a-SiO<sub>2</sub> slab with 4.1 surface OH per nm², tetrakis(tert-butoxo)hafnium adsorbed on a full inhibitor layer of acetic acid (bound by AcOH + OH* → C2H3O2* + H2O; 3.4 per nm²), less one molecule per cell,, 1.45 nm² supercell
functional: transition-state theory on HSE06-D3(BJ)//r2SCAN+rVV10
remark: not checked against measurements; one patch of a glass that a learned potential made; the slab has a lower form; with estimated vibrations
Arrhenius E<sub>a</sub> for molecular desorption at 250 °C: 1.06 eV
common logarithm of k<sub>des</sub> in s⁻¹ for the molecularly adsorbed species leaving intact at 150 °C: 10.6
common logarithm of k<sub>des</sub> in s⁻¹ for the molecularly adsorbed species leaving intact at 250 °C: 13.0